second transition state for Si–Ge bond cleavage by aqueous F⁻ in the SiGe cluster model Si(GeH₃)(OH)₂-GeH₃, 4 further explicit waters, etchant at 1 mol/L, associative path; at this point: Si-Ge breaks by B3LYP-D4/C-PCM → Si(central)–Ge(leaving) bond length 3.037 Å, absolute value of the imaginary frequency 108 cm^-1
intermediate in the aqueous oxidation of the Si-Ge bond of Si(OH)3-GeH3 (a cluster model of SiGe) by peracetic acid with HF, 3 further explicit waters, etchant at 1 mol/L, its parts already together, multistep oxidation; at this point: adduct by B3LYP-D4/C-PCM → Si(central)–Ge(leaving) bond length 2.416 Å
second intermediate in the aqueous oxidation of the Si-Ge bond of Si(OH)2-Ge on an edge of a ten-atom cage cut from silicon and capped with H, as on a (100) face, with Si elsewhere (a cluster model of SiGe) by H2O2, 3 further explicit waters, etchant at 1 mol/L, multistep oxidation; at this point: adduct by B3LYP-D4/C-PCM → Si(central)–Ge(leaving) bond length 2.413 Å
transition state 4 for F⁻-mediated Si-Ge bond scission in SiH₂(GeH₃)-GeH₃, a cluster model of SiGe, in aqueous solution, 6 further explicit waters, etchant at 1 mol/L, associative path; at this point: H transfer by B3LYP-D4/C-PCM → Si(central)–Ge(leaving) bond length 4.295 Å, absolute value of the imaginary frequency 1283 cm^-1